1. α-cristobalite SiO2(101) surface with 4.9 single silanol groups per nm², gain peak (mostly the O-H stretch of hydrogen-bonded OH bonded to Si; the higher in wavenumber of 2 such) in the infrared difference spectrum (after less before, reacting groups only, field normal to the surface, 20 cm-1 line width) of the step O-H* + Hf(OiPr)4 → O-Hf(OiPr)3* + iPrOH, simulation cell of 1.6 nm²: r2SCAN+rVV10 (remark: not checked against measurements; the product may have lower forms) infrared intensity per cell of a single line as high as the gain peak 200 km/mol